DFT results

In3Ga2As5 [C2]; r²SCAN; electron effective mass 0.02 m₀ [experiment: Ga0.4In0.6As (alloy, F-43m): electron mass 0.038 m_e (300 K, n-type, n = 1e18 to 1e19 cm-3, infrared reflectivity)]
Sb2ScAlO6 [R3m]; LDA; electron effective mass 0.53 m₀